We ran r2SCAN+U on orthorhombic ZnMnO2 (space group Pna2_1) and found that its maximum altermagnetic spin splitting is 0.10 eV, its avg. altermagnetic splitting ΔE_avg is 0.013 eV and its stabilization energy of the best altermagnetic state over the best non-altermagnetic state is 14.4 meV per magnetic atom. We ran r2SCAN+U on tetragonal CrClF2 (space group P4_2/mnm) and found that its maximum altermagnetic spin splitting is 0.56 eV, its avg. altermagnetic splitting ΔE_avg is 0.114 eV and its stabilization energy of the best altermagnetic state over the best non-altermagnetic state is 4.8 meV per magnetic atom. When monoclinic Mn2VO5 (space group C2/c) is calculated with r2SCAN+U, the maximum altermagnetic spin splitting is 0.26 eV, the avg. altermagnetic splitting ΔE_avg is 0.080 eV and the stabilization energy of the best altermagnetic state over the best non-altermagnetic state is 4.3 meV per magnetic atom. When monoclinic Fe3V2WO12 (space group Cc) is calculated with r2SCAN+U, the maximum altermagnetic spin splitting is 0.44 eV, the avg. altermagnetic splitting ΔE_avg is 0.037 eV and the stabilization energy of the best altermagnetic state over the best non-altermagnetic state is 16.2 meV per magnetic atom. When Sr2MgMn3Sb4 (space group C2) is calculated with r2SCAN, the maximum altermagnetic spin splitting is 0.09 eV, the avg. altermagnetic splitting ΔE_avg is 0.013 eV and the stabilization energy of the best altermagnetic state over the best non-altermagnetic state is 2.6 meV per magnetic atom. When CoCrO4 (space group Cmcm) is calculated with r2SCAN, the maximum altermagnetic spin splitting is 0.08 eV, the avg. altermagnetic splitting ΔE_avg is 0.020 eV and the stabilization energy of the best altermagnetic state over the best non-altermagnetic state is -1.4 meV per magnetic atom. When tetragonal Fe3SbAs2O12 (space group I4_1md) is calculated with r2SCAN+U, the maximum altermagnetic spin splitting is 0.46 eV and the avg. altermagnetic splitting ΔE_avg is 0.122 eV. When orthorhombic MnGeCl4 (space group Fdd2) is calculated with r2SCAN+U, the maximum altermagnetic spin splitting is 0.35 eV, the avg. altermagnetic splitting ΔE_avg is 0.042 eV and the stabilization energy of the best altermagnetic state over the best non-altermagnetic state is 3.0 meV per magnetic atom.